r²SCAN+rVV10 gives SnAsS [P-3m1] (orbitals: As S Sn) an As s-orbital weight at EF in the free-standing layer of 0.00 %, an As p contribution to the monolayer DOS at the Fermi level of 52 %, a S s-orbital weight at EF in the free-standing layer of 0.00 %, a S p contribution to the monolayer DOS at the Fermi level of 20 %, a Sn s-orbital weight at EF in the free-standing layer of 11 % and a Sn p contribution to the monolayer DOS at the Fermi level of 14 %.